Computed values

r²SCAN predicts that Hf2IrAl3 (P63/mmc, #194) has a N_5d(EF) of Hf in states/(eV·Hf atom) of 0.95, a N_5d(EF) of Ir in states/(eV·Ir atom) of 0.64 and a N_3p(EF) of Al in states/(eV·Al atom) of 0.15. r²SCAN gives Y2MnIr4Ga3 (P-4m2, #115) a N_4d(EF) of Y in states/(eV·Y atom) of 0.44, a N_3d(EF) of Mn in states/(eV·Mn atom) of 0.25, a N_5d(EF) of Ir in states/(eV·Ir atom) of 0.27, a N_4s(EF) of Ga in states/(eV·Ga atom) of 0.044 and a N_4p(EF) of Ga in states/(eV·Ga atom) of 0.29. r²SCAN predicts that Rh5Ga4Sn (P4/mmm) has a N_4d(EF) of Rh in states/(eV·Rh atom) of 0.39, a N_4s(EF) of Ga in states/(eV·Ga atom) of 0.047, a N_4p(EF) of Ga in states/(eV·Ga atom) of 0.10, a N_5s(EF) of Sn in states/(eV·Sn atom) of 0.089 and a N_5p(EF) of Sn in states/(eV·Sn atom) of 0.25. r²SCAN gives Y3C2Bi (P63/mmc, #194) a N_4d(EF) of Y in states/(eV·Y atom) of 0.37, a N_2p(EF) of C in states/(eV·C atom) of 1.01, a N_6s(EF) of Bi in states/(eV·Bi atom) of 0.018 and a N_6p(EF) of Bi in states/(eV·Bi atom) of 0.41.